* Cs₂MgI₂Br₂ [I4/mmm]: r2SCAN mean high-frequency relative permittivity 3.059, directionally averaged long-wavelength refractive index 1.749, optical birefringence (extraordinary minus ordinary) 0.003
* SrCaBr₄ [Cmmm]: r2SCAN mean high-frequency relative permittivity 2.850, directionally averaged long-wavelength refractive index 1.688
* BaBiAsB2O7 [R3]: PBEsol mean high-frequency relative permittivity 4.055, directionally averaged long-wavelength refractive index 2.014, optical birefringence (extraordinary minus ordinary) -0.196
* zinc-blende CdS [F4̄3m], +0.8% uniaxial strain along [111]: r2SCAN+D4 mean high-frequency relative permittivity 5.500, directionally averaged long-wavelength refractive index 2.345; vs experiment: unstrained CdS (hawleyite, F-43m): refractive index 2.5 (at 589 nm); unstrained CdS (zincblende, F-43m): electronic permittivity 5.27